fluorine-on-oxygen substitutional defect in InGaZnO4 (amorphous, low density, 5.53 g/cm³), average over sites by HSE06 (relaxed in HSE06) (remark: a learned potential made the glass; not checked against measurements; some of the neutral vacancies are shallow in r2SCAN, and may ionise in a larger cell) -> Fermi level, counted upwards from the conduction band minimum, at which the ion takes two electrons and parts into a neutral O vacancy and a distant ion (charge +1) 0.34 eV